Computed values

Al5 Co2 Ta1(100) surface [I4/mmm], 7.8 Å thick film by HSE06 -> computed bandgap 0.00 eV
Ba1 O4 Sb2 [C2/m] by rev-vdW-DF2 -> computed bandgap 2.98 eV
Au1 Cl2 K1(100) surface [C2/m], 12.2 Å thick film by PBEsol -> computed bandgap 3.59 eV
Mo2 S5 Se1 Ta1 [Cm] by vdW-DF2 -> computed bandgap 0.00 eV